## low-density amorphous InGaZnO$_4$ (5.53 g/cm³), Ga atom (bonded to 4 O; 3.43 Å from the defect) at interstitial H (charge -1; as H on metal; nearest metals Ga at 1.7 Å, Ga at 2.0 Å, Zn at 2.9 Å, Ga at 2.9 Å and Ga at 3.4 Å)
LAK on r2SCAN geometries results
remark: such values missed their lab check; a learned potential made the glass; usually not the lowest form at this charge; includes a lasting rearrangement of the glass
NQCC C_Q for Ga-71: 15.2 MHz